Computed values

MACE-MPA-0+D3(BJ) (machine-learned potential) run on metatelluric acid (space group P2_12_12_1, No. 19), -2.25% biaxial strain in the (001) plane, other dimensions held finished: elastic strain energy = 2.200 meV/atom, mean biaxial stress (tension positive) = -1.328 GPa
MACE-MPA-0+D3(BJ) (machine-learned potential) run on niobyl arsenate (space group P4/nmm, No. 129), +1% uniaxial strain along [110] finished: elastic strain energy = 0.574 meV/atom, uniaxial tensile stress (negative in compression) = 1.368 GPa
DFT-PBEsol run on CdK2Se2O6 (space group R-3m, No. 166), +1% biaxial strain in the (0001) plane, other dimensions held finished: elastic strain energy = 1.500 meV/atom, mean biaxial stress (tension positive) = 1.439 GPa
PET-MAD-S 1.6 (machine-learned potential) run on tetragonal tungstia (space group P4/nmm, No. 129), +1.6% biaxial strain in the (001) plane, other dimensions held finished: elastic strain energy = 10.35 meV/atom, mean biaxial stress (tension positive) = 7.250 GPa
Stillinger-Weber (force field) run on WSSe, 2D sheet, +1% uniaxial strain in its plane, at right angles to a shortest lattice vector finished: elastic strain energy = 1.141 meV/atom, σ2D (uniaxial, tensile positive) = 1.222 N/m
PBE+D3(BJ) run on MoSSe (space group P6_3mc, No. 186), +2.4% biaxial strain in the (0001) plane, other dimensions held finished: elastic strain energy = 15.31 meV/atom, mean biaxial stress (tension positive) = 5.558 GPa
PBE+D3(BJ) run on Ga2TeS (space group P-6m2), +1.5% biaxial strain in the (0001) plane finished: elastic strain energy = 3.056 meV/atom, mean biaxial stress (tension positive) = 1.302 GPa
DFT-r2SCAN run on AlBNP (space group Cm, No. 8), +1% uniaxial strain along [001], other dimensions held finished: elastic strain energy = 1.020 meV/atom, uniaxial tensile stress (negative in compression) = 2.860 GPa
MACE-MPA-0 (machine-learned potential) run on LaYTa2O8 (space group P2), -1% biaxial strain in the (010) plane finished: elastic strain energy = 2.376 meV/atom, mean biaxial stress (tension positive) = -2.879 GPa
rigid-ion Morse (force field) run on ZnMg2O3 (space group P-3m1, No. 164), -0.8% uniaxial strain along [0001] finished: elastic strain energy = 0.514 meV/atom, uniaxial tensile stress (negative in compression) = -2.190 GPa
PET-OMAD-S (machine-learned potential) run on PtIr3Cu6 (space group P-6m2, No. 187), -1.2% biaxial strain in the (0001) plane finished: elastic strain energy = 5.554 meV/atom, mean biaxial stress (tension positive) = -5.899 GPa
CHGNet 0.3.0 (machine-learned potential) run on Zn3Mn (space group P6_3/mmc, No. 194), +2% uniaxial strain along [1-100] finished: elastic strain energy = 0.542 meV/atom, uniaxial tensile stress (negative in compression) = 0.624 GPa
rev-vdW-DF2 run on Mo4STe7 (space group P3m1, No. 156), +1.5% shear strain between [1-100] and [11-20] finished: elastic strain energy = 0.886 meV/atom, shear component of the stress tensor = 0.770 GPa
DFT-PBEsol run on SrBaSb4O12 (space group P2/m, No. 10), +2.25% uniaxial strain along [100] finished: elastic strain energy = 3.423 meV/atom, uniaxial tensile stress (negative in compression) = 3.342 GPa
PET-OMat-S (machine-learned potential) run on WPb3O5BrCl (space group Cmcm, No. 63), -3% biaxial strain in the (010) plane, other dimensions held finished: elastic strain energy = 15.74 meV/atom, mean biaxial stress (tension positive) = -4.511 GPa
MACE-MPA-0 (machine-learned potential) run on MoNb7N8 (space group Pmm2, No. 25), +2.4% biaxial strain in the (010) plane, other dimensions held finished: elastic strain energy = 24.11 meV/atom, mean biaxial stress (tension positive) = 14.28 GPa
GFN1-xTB (tight binding) run on Ge11Si (space group Cm), +0.5% biaxial strain in the (010) plane finished: elastic strain energy = 0.496 meV/atom, mean biaxial stress (tension positive) = 0.642 GPa
DFT-PBEsol run on InGaNAs (space group R3m), -1% biaxial strain in the (11-20) plane (remark: doubtful) finished: elastic strain energy = 1.177 meV/atom
PET-OMAD-S (machine-learned potential) run on AuAl2 (space group I4/mcm, No. 140), +2.25% biaxial strain in the (110) plane finished: elastic strain energy = 4.571 meV/atom, mean biaxial stress (tension positive) = 1.634 GPa
PET-OMat-S (machine-learned potential) run on Mg2CrMoO8 (space group Amm2), -0.75% uniaxial strain along [100] finished: elastic strain energy = 0.172 meV/atom, uniaxial tensile stress (negative in compression) = -0.570 GPa
DFT-PBEsol run on Cu2O (space group Pn-3m), +2% uniaxial strain along [111] finished: elastic strain energy = 0.213 meV/atom, uniaxial tensile stress (negative in compression) = 0.232 GPa
rSCAN run on aluminium nitride, -1.5% biaxial strain in the (11-20) plane finished: elastic strain energy = 6.379 meV/atom, mean biaxial stress (tension positive) = -6.468 GPa
DFT-PBEsol run on Te11Se (space group C2), +2% biaxial strain in the (001) plane, other dimensions held (remark: doubtful) finished: elastic strain energy = 7.258 meV/atom
DFT-PBEsol run on SnPb7Pt2 (space group Cm, No. 8), +1% biaxial strain in the (001) plane finished: elastic strain energy = 1.624 meV/atom, mean biaxial stress (tension positive) = 0.936 GPa
PET-OMAD-S (machine-learned potential) run on CdMgSSe (space group P3m1, No. 156), +2.4% uniaxial strain along [11-20] finished: elastic strain energy = 1.854 meV/atom, uniaxial tensile stress (negative in compression) = 0.984 GPa
PET-OMAD-S+D3(BJ) (machine-learned potential) run on PSN (space group Amm2, No. 38), +0.5% uniaxial strain along [100] finished: elastic strain energy = 0.206 meV/atom, uniaxial tensile stress (negative in compression) = 0.967 GPa
PET-MAD-S 1.6 (machine-learned potential) run on MoW3Si8 (space group P2/m, No. 10), -1.5% biaxial strain in the (010) plane finished: elastic strain energy = 10.81 meV/atom, mean biaxial stress (tension positive) = -8.947 GPa
SevenNet-l3i5 (machine-learned potential) run on Si2CO6 (space group C2, No. 5), +2% uniaxial strain along [010] finished: elastic strain energy = 1.648 meV/atom, uniaxial tensile stress (negative in compression) = 2.485 GPa
DFT-PBEsol run on Sn2STe (space group Pm, No. 6), +1.5% biaxial strain in the (010) plane, other dimensions held finished: elastic strain energy = 2.451 meV/atom, mean biaxial stress (tension positive) = 1.018 GPa
PET-OMat-S (machine-learned potential) run on full-Heusler NbFe2Al (space group Fm-3m), +1.5% biaxial strain in the (001) plane, other dimensions held finished: elastic strain energy = 8.870 meV/atom, mean biaxial stress (tension positive) = 7.060 GPa
GFN1-xTB (tight binding) run on GaIn3P4 (space group P3m1, No. 156), +2% uniaxial strain along [1-100], other dimensions held finished: elastic strain energy = 3.269 meV/atom, uniaxial tensile stress (negative in compression) = 2.041 GPa
MACE-MPA-0 (machine-learned potential) run on Co6PtFe (space group P4/mmm, No. 123), +3.6% shear strain between [001] and [100] finished: elastic strain energy = 5.946 meV/atom, shear component of the stress tensor = 4.501 GPa